wet-etch intermediate for aqueous cleavage of the Si-O bond in Si(CH$_{3}$)(OH)$_{2}$-OSiH$_{3}$, a cluster model of carbon-doped oxide low-k, by HF$_{2}$⁻, 4 further explicit waters, etchant at 1 mol/L, associative path; at this point: adduct by ωB97M-V/SMD//B3LYP-D4 => Si-O Wiberg bond order (bond to the leaving group) 0.55, intrinsic atomic orbital charge on the central Si 1.79 e, intrinsic atomic orbital charge on the leaving O -1.05 e, Si-F Wiberg bond order (new bond) 0.40
F-doped InGaZnO$_{4}$ (R3m, 1% of O sites, 4.9×10²⁰ cm⁻³), crystal with Ga and Zn in separate layers, periodic array of neutral dopants, site beside 1 Ga and 3 Zn, at the undoped r2SCAN lattice, site symmetry 3m, no spin-orbit coupling by DFT-r2SCAN (remark: not checked against measurements) => calculated band gap of the undoped host 1.749 eV
amorphous oxide of In and Ga in the atomic ratio 1:1, In atom (bonded to 6 O at 2.08 to 2.39 Å), defect-free, quenched sample 8 by DFT-r2SCAN (remark: such values missed their lab check, which had only other elements; a learned potential made the glass) => quadrupole coupling C_Q of ¹¹⁵In 260 MHz, field-gradient asymmetry η 0.29
OH-terminated α-cristobalite SiO$_{2}$(101) bearing 4.9 single Si–OH groups per square nanometer, surface O atom (bonded to H and Si, and to V of the adsorbate; 0.2 Å below the adsorbate-free surface's top heavy atom) beside the adsorbed product of the step O-VOCl2* + H → O-VOCl* + HCl (earlier: VOCl3 binds at O-H and loses Cl as HCl), coverage 0.61 per nm² by r2SCAN on r2SCAN+rVV10 geometries (remark: the product may have lower forms) => Bader charge of O (ground state) -1.44 e, Bader charge of O (with the core hole, counting its charge) -0.89 e